{"formula": "MgLa2Zn4In3", "sg": "C222", "case": "Pb substituting for In (4-fold site), 1 in 9", "xc": "SevenNet-l3i5 (machine-learned potential)", "substitution energy [eV]": 0.35}
{"formula": "Ir₅PtW₂", "sg": "Amm2", "case": "rhodium dopant on an iridium site (Rh_Ir) (site 2 of 3), 1/20 substitution", "xc": "SevenNet-l3i5 (machine-learned potential)", "substitution energy [eV]": -0.04}
{"formula": "Ba₃NaO₆Ta", "sg": "R-3c", "case": "antimony dopant on a tantalum site (Sb_Ta), 1/4 substitution", "xc": "vdW-DF3-opt1", "remark": "doubtful: it includes the strain energy of another functional's geometry", "substitution energy [eV]": 5.15}
{"formula": "Br₂Zn", "sg": "I-42d", "case": "mercury dopant on a zinc site (Hg_Zn), 1/10 substitution", "xc": "DFT-r2SCAN", "remark": "doubtful", "substitution energy [eV]": 1.60}
{"formula": "GaMn₂Ta", "sg": "P4/mmm", "case": "scandium dopant on a tantalum site (Sc_Ta), 1/8 substitution", "xc": "DFT-PBEsol", "substitution energy [eV]": 0.39}
{"formula": "AsGe₂Hg₂P₃", "sg": "C2", "case": "silicon dopant on a phosphorus site (Si_P) (site 2 of 2), 1/12 substitution", "xc": "TM", "remark": "doubtful: it includes the strain energy of another functional's geometry", "substitution energy [eV]": 0.86}
{"formula": "Pd₃Ru₃Ta₂", "sg": "Pmmm", "case": "platinum dopant on a palladium site (Pt_Pd) (next to 2 Pd, 6 Ru and 4 Ta), 1/12 substitution", "xc": "optPBE-vdW", "substitution energy [eV]": -0.66}
{"formula": "In₂Pt₃", "sg": "P6₃/mmc", "case": "silver dopant on a platinum site (Ag_Pt), 1/24 substitution", "xc": "optB88-vdW", "remark": "doubtful: it includes the strain energy of another functional's geometry", "substitution energy [eV]": 0.73}
{"formula": "A15 GeNb₃", "case": "rhenium dopant on a niobium site (Re_Nb), 1/24 substitution", "xc": "SCAN+rVV10", "remark": "doubtful: it includes the strain energy of another functional's geometry", "substitution energy [eV]": -0.16}
{"formula": "Se₂Te₄Zr₃", "sg": "P-3m1", "case": "bismuth dopant on a selenium site (Bi_Se), 1/8 substitution", "xc": "rVV10", "substitution energy [eV]": 2.27}
{"formula": "IrLa₆Te₂", "sg": "P31m", "case": "phosphorus dopant on a tellurium site (P_Te), 1/6 substitution", "xc": "DFT-r2SCAN", "substitution energy [eV]": 0.55}
{"formula": "Fe3O4", "sg": "Amm2", "case": "Zr substituting for Fe (site 1 of 2), 1 in 18", "xc": "vdW-DF-cx", "remark": "doubtful: it includes the strain energy of another functional's geometry", "substitution energy [eV]": -6.24}
{"formula": "Mg₃N₈Si₃Y₂", "sg": "Pm", "case": "antimony dopant on a silicon site (Sb_Si) (site 2 of 2), 1/6 substitution", "xc": "DFT-HSE06", "substitution energy [eV]": 5.88}
{"formula": "C₄Ge₁₁Si", "sg": "Pm", "case": "boron dopant on a carbon site (B_C) (site 1 of 4), 1/8 substitution", "xc": "r2SCAN-L", "remark": "doubtful: it includes the strain energy of another functional's geometry", "substitution energy [eV]": -1.30}
{"formula": "PtSrZn", "sg": "P-6m2", "case": "nickel dopant on a zinc site (Ni_Zn), 1/8 substitution", "xc": "DFT-HSE06", "remark": "doubtful", "substitution energy [eV]": 0.99}
{"formula": "cubic perovskite CdCsF₃", "sg": "Pm-3m", "case": "aluminum dopant on a cadmium site (Al_Cd), 1/7 substitution", "xc": "DFT-PBEsol", "substitution energy [eV]": -3.39}